Simulation summary

When Al<sub>5</sub>GaP<sub>6</sub> in P31m is calculated with PBE, the volume is 20.9 Å³ per atom.

When HfTa<sub>2</sub>C<sub>3</sub> in Immm is calculated with PBEsol, the density of states within about 0.4 eV of the Fermi level is 0.275 states/eV per atom.

We ran PBEsol on the (100) face of polar orthorhombic ZrO<sub>2</sub> (5.3 Å thick) and found that its mean distance to the nearest neighbour is 2.006 Å, its distance between the film's outermost nuclei is 4.504 Å and its shortest distance between two atoms is 2.002 Å.

When the (110) face of NaScHgCd in P4mm (7.4 Å thick) is calculated with revPBE, the work function is 2.40 eV.

When the (100) surface of IrNiGe2 in Pmn21 (5.4 Å film) is calculated with PBE, the density of states within about 0.4 eV of the Fermi level is 0.525 states/eV per atom.

We ran MACE-MPA-0 (machine-learned potential) on Ag<sub>3</sub>Al<sub>4</sub> in C2/m (remark: without LO-TO splitting) and found that its highest zone-center phonon is 267 cm⁻¹.

We ran PBEsol on ordered Hf<sub>0.5</sub>Ti<sub>0.5</sub>VO<sub>4</sub> in P2 and found that its density of states within about 0.4 eV of the Fermi level is 0.378 states/eV per atom, its spin polarisation near the Fermi level is 95.64 % and its largest spin moment on one atom is 1.022 μB.

We ran LDA on the (11-20) face of ZnSnAs<sub>2</sub> in P3m1 (4.2 Å thick) and found that its surface energy is 0.56 J/m².

When rhombohedral Sb<sub>2</sub>Te<sub>3</sub> in R-3m is calculated with rev-vdW-DF2, the calculated gap between filled and empty levels is 0.040 eV.

We ran PBEsol on the (001) surface of rock-salt LaP in Fm-3m (12.0 Å film) and found that its surface energy is 0.69 J/m².

We ran PBEsol on the (001) face of rock salt KCl in Fm-3m (9.4 Å thick) and found that its ionization energy is 6.23 eV. In experiments on KCl (Fm-3m), the ionisation energy is 8.72 eV (photoelectric threshold).

When a neutral silver-site vacancy (V<sub>Ag</sub>) in Li<sub>2</sub>AgSn in F-43m (supercell of 32 atoms) is calculated with revPBE, the density of states within about 0.4 eV of the Fermi level is 0.302 states/eV per atom.

When NiZnS<sub>4</sub> in P2<sub>1</sub>/c is calculated with PBEsol, the volume is 15.5 Å³ per atom.

We ran PBE+D3(BJ) on a neutral S vacancy in 2H-WS2 in P63/mmc (24-atom cell) and found that its calculated widest gap near the Fermi level is 0.403 eV and its calculated gap between filled and empty levels is 0.403 eV. As measured, undoped WS2 (P63/mmc) has a band gap of 1.3 eV (approximate).

We ran PBEsol on ordered Ge<sub>0.5</sub>Si<sub>0.5</sub>O<sub>2</sub> in P2<sub>1</sub>/c and found that its static dielectric constant is 12.6.

When ordered AlP<sub>0.25</sub>As<sub>0.75</sub> in Pmm2 is calculated with PBEsol, the formation energy is -0.47 eV per atom.